DFT results

## HfTiBr₆ (P3̄1m), Se-on-Br substitution, doped with 5.56% selenium
r²SCAN+D3(BJ) results
net spin magnetisation per cell: 2.993 μB
maximum spin magnetic moment on a single atom: 1.446 μB

## NaCdSbS₃ (C2/c), neutral Cd vacancy (site 1 of 2), supercell size: 24 atoms, reference: pure elements
optB88-vdW results
remark: doubtful: it includes the strain energy of another functional's geometry
formation energy E_f: 3.1 eV

## C15 TiCr₂, Ca-on-Cr substitution, 1 out of 16
PBEsol results
average DOS within approximately ±0.4 eV of the Fermi level: 0.954 states/eV per atom

## Mg₂LaAg (F4̄3m), neutral Ag vacancy, 64 atoms/cell
r²SCAN+SOC results
average DOS within approximately ±0.4 eV of the Fermi level: 0.615 states/eV per atom

## CaLaZn (I4mm), (110) surface, 7.6 Å film
PBEsol results
calculated Eg: 0.0 eV

## Co₃GaAl₂ (P4/mmm)
TASK results
calculated Eg: 0.0 eV

## nickel bismuthide (Cmcm), (100) surface, 3.7 Å thick layer
PBEsol+DMFT results
largest long-lived d-shell local moment in the paramagnetic state: 0.209 μB
largest instantaneous d-electron local moment: 0.985 μB
quasiparticle mass renormalization: 1.606

## MnCuGa (P6̄m2), (112̄0) surface, 10.2 Å thick layer
HSE06 results
average DOS within approximately ±0.2 eV of the Fermi level: 0.255 states/eV per atom
spin polarisation of the electronic states near the Fermi level: -21.12 %
maximum spin magnetic moment on a single atom: 4.200 μB